DFT results

Q: What does r2SCAN+rVV10 give for a cubic LaSe(100)/cubic InAs(100) stack (remark: this method failed a lab check: work of separation)?
A: The work of separation is 1.35 J/m².

Task: estimate the r2SCAN+rVV10 result for I-42d AgInSe2(110) on P63/mmc WSe2(0001).
Answer: work of separation 0.228 J/m², shortest distance across 3.28 Å and interface dipole 0.0769 eV

Q: What does r2SCAN+rVV10 give for P6/mmm TaB2(10-11) on P63/mmc InGaO3(0001) (remark: this method failed a lab check: work of separation)?
A: The work of separation is 1.31 J/m².

Q: What does r2SCAN+rVV10 give for P63/mmc Hf(10-10) on Fm-3m HfN(100)?
A: The work of separation is 3.34 J/m², the shortest distance across is 2.35 Å and the contact potential is 1.61 eV.

Task: estimate the r2SCAN+rVV10 result for a hexagonal TaSi2(0001)/triclinic In4Sn3O12(001) stack (remark: this method failed a lab check: work of separation).
Answer: work of separation 2.33 J/m²

Q: What does r2SCAN+rVV10 give for P63/mmc CaIn2P2(0001) on F-43m BN(110)?
A: The work of separation is 1.02 J/m², the shortest distance across is 2.36 Å and the interface dipole is -0.0467 eV.

Q: What does r2SCAN+rVV10 give for Fd-3m Lu2Sn2O7(110) on P42/nmc ZrO2(100)?
A: The work of separation is 1.90 J/m², the shortest distance across is 2.02 Å and the interface dipole is 0.173 eV.

Task: estimate the r2SCAN+rVV10 result for I4/mmm Pr2O2Te(101) on P-3m1 AgScSe2(10-10), fit 3.
Answer: work of separation 1.29 J/m², shortest distance across 1.98 Å and interface dipole -2.59 eV

Task: estimate the r2SCAN+rVV10 result for a face-centered cubic Ag(111)/cubic BN(110) stack (remark: this method failed a lab check: work of separation).
Answer: work of separation 0.689 J/m²

Task: estimate the r2SCAN+rVV10 result for a tetragonal CuInS2(101)/tetragonal BaTiO3(110) stack, fit 2.
Answer: work of separation 0.905 J/m², shortest distance across 2.08 Å and interface dipole 1.33 eV

Task: estimate the r2SCAN+rVV10 result for Fm-3m TiN(100) on I-42d AgGaSe2(101) (remark: this method failed a lab check: work of separation).
Answer: work of separation 0.783 J/m²

Q: What does r2SCAN+rVV10 give for a tetragonal FePd(100)/tetragonal CuGaS2(110) stack (remark: this method failed a lab check: work of separation)?
A: The work of separation is 1.80 J/m².